Calculated properties

DD-RSH-CAM gives a Ti interstitial in Ti2PbO6 in C2/m (remark: further charges may be stable) a transition level above valence band (+4/+3) of 2.68 eV, a transition level below conduction band (+4/+3) of 0.15 eV, a transition level above valence band (+3/+2) of 2.75 eV, a transition level below conduction band (+3/+2) of 0.09 eV, a transition level above valence band (+2/+1) of 2.80 eV and a transition level below conduction band (+2/+1) of 0.04 eV.

HSE06 gives a substitutional S impurity at the P site adjacent to a P vacancy in InP (remark: at or just beyond a band edge in HSE06) a transition level above valence band (+4/+2) of -0.07 eV and a transition level below conduction band (+4/+2) of 1.42 eV.

HSE06 gives a substitutional C impurity at the As site in Be2Ge2AsP3 in C2 a transition level above valence band (0/-1) of 0.04 eV and a transition level below conduction band (0/-1) of 1.45 eV.

r²SCAN with HSE06 band edges gives a Lu interstitial in tetragonal scheelite NbLuO4 (in the growth limit that most favours this defect) a formation energy with Fermi level in mid gap of 2.44 eV.